Computed values

Formula  Symmetry  Theory  Bare plasma frequency ω_pl [eV]  Square root of the mean-square Fermi velocity [×10⁵ m/s]  Interconnect figure of merit ρλ [×10⁻¹⁶ Ω m²]  Minimum unscreened plasma frequency [eV]  Largest intraband plasma frequency [eV]  Best-axis ρλ [×10⁻¹⁶ Ω m²]
Sr2PtSn3  Fmmm  r2SCAN  2.91  4.94  30.4  2.18  3.35  22.9